{"compound": "SrLa2MnO6", "space_group": "No. 11", "method": "r2SCAN+U", "net magnetic moment μ [μB/atom]": 0.00}
{"compound": "Li4CaF6", "space_group": "P4/mmm", "method": "r²SCAN", "mass density [g cm⁻³]": 2.82, "formation energy with respect to competing phases [meV per atom]": 76, "atomization energy per atom [eV atom⁻¹]": 4.63}
{"compound": "Ca2RuIn", "space_group": "P3m1", "method": "r²SCAN", "mass density [g cm⁻³]": 4.58, "formation energy with respect to competing phases [meV per atom]": 87, "atomization energy per atom [eV atom⁻¹]": 3.48, "Fermi-level density of states [per eV per atom]": 1.02}
{"compound": "NaAlO2", "space_group": "I-42d", "method": "HSE", "calculated Eg [eV]": 5.96}
{"compound": "Y2MoO5", "space_group": "No. 2", "method": "r²SCAN", "ΔEf [eV atom⁻¹]": -3.22}
{"compound": "AlSbO4", "space_group": "P-421m", "method": "derived from diffusion Monte Carlo on cohesion (with LDA's fixed nodes) and from the RPA on formation and cohesion (on r2SCAN's orbitals)", "cohesive-energy deficit in the random-phase approximation (RPA) [eV atom⁻¹]": 0.36}
{"compound": "In2GeSe2", "space_group": "No. 164", "method": "r2SCAN+rVV10", "ΔEf [eV atom⁻¹]": -0.27}
{"compound": "MoNSeO7", "space_group": "No. 4", "method": "r2SCAN+rVV10", "ΔEf [eV atom⁻¹]": -1.11}
{"compound": "BP3O6N2", "space_group": "C2", "method": "HSE", "calculated Eg [eV]": 7.55}
{"compound": "AgTe2", "space_group": "No. 205", "method": "r2SCAN+rVV10", "ΔEf [eV atom⁻¹]": -0.03}
{"compound": "SrRu2O4", "space_group": "I41md", "method": "r²SCAN", "calculated Eg [eV]": 0.00}
{"compound": "Cu3MnGa2Rh2O9", "space_group": "No. 187", "method": "r2SCAN+U, by a search for non-collinear orders", "M_tot (noncollinear) [μB per formula unit]": 0.00}
{"compound": "AuSn2SiAs3", "space_group": "No. 55", "method": "r2SCAN+rVV10", "atomic volume [Å3/atom]": 23.4}
{"compound": "CoGeS3", "space_group": "No. 9", "method": "r²SCAN", "modulus of elasticity in shear [GPa]": 24, "modulus of elasticity [GPa]": 58}
{"compound": "Zn2Ga2Al2As4SeS", "space_group": "P3m1", "method": "HSE", "atomic volume [Å3/atom]": 22.6}
{"compound": "Hf2W3Zn", "space_group": "R-3m", "method": "r²SCAN", "modulus of elasticity in shear [GPa]": 74, "modulus of elasticity [GPa]": 197}